Hartree-Fock gives γ-Ge₃N₄ (uniaxial [001] strain of -2%) a mean atomic volume of 10 Å³/atom. PET-MAD-S 1.6 (machine-learned potential) predicts that TaNi2Al (Fm-3m) (+1% biaxial strain in the (001) plane) has an E(ε) − E(0) of 1.223 meV atom⁻¹ and a ⟨σ∥⟩ (tension positive) of 1.523 GPa.